Computed values

crystal & space group & case & method & remark & computed maximum gap around the Fermi energy [eV] & computed energy gap between occupied and unoccupied states [eV] \\
\hline
YbCd$_{2}$Sb$_{2}$ & P$\bar{3}$m1, No. 164 & neutral He interstitial defect (He$_\text{i}$), 30-atom simulation cell & r2SCANh & 4f levels left out & 0.927 & 0.927 \\
MgCd$_{2}$ZnS$_{4}$ & R3m, No. 160 & neutral missing Cd atom (VCd) (site 1 of 2), 32-atom simulation cell & OFR2 & - & 1.720 & 0.000 \\
CsBe$_{2}$I$_{5}$ & C2, No. 5 & Br-on-I substitution (BrI) (site 1 of 3), site fraction 1/20 & r2SCAN meta-GGA & - & 4.622 & 4.622 \\
CaSnP$_{2}$O$_{8}$ & C2/m, No. 12 & - & optB88-vdW & - & 3.680 & 3.680 \\
KTbS$_{2}$ & R$\bar{3}$m, No. 166 & Sr-on-Tb substitution (SrTb), site fraction 1/7 & DFT (PBEsol) & - & 0.543 & 0.000 \\
In6AlP7 & R3m & neutral P vacancy (site 5 of 7), 42-atom cell & DFT (PBEsol) & - & 0.227 & 0.000 \\
Ba4BiI5 & Immm & neutral Ba vacancy (7-fold site), 30-atom cell & TASK & - & 1.334 & 0.000 \\
KBr3 & R-3m & Cl substituting for Br (2-fold site), 1 in 24 & DD-RSH-CAM & - & 4.914 & 4.914 \\